First-principles data

With rVV10, we obtain for a 2D sheet of beta-TcCl3 (3L) a work function Φ of 5.55 eV.
With DFT-PBEsol, we obtain for Ba3Ge4 (100) [Immm] (8.5 Å slab) a work function Φ of 2.84 eV.
With DFT-PBEsol, we obtain for La4YAu5 (110) [P4/mmm] (5.2 Å slab) a work function Φ of 2.87 eV.
Calculations on Zr2CoNi (010) [P21/m] (8.0 Å slab) with DFT-PBEsol yield a work function Φ of 4.06 eV.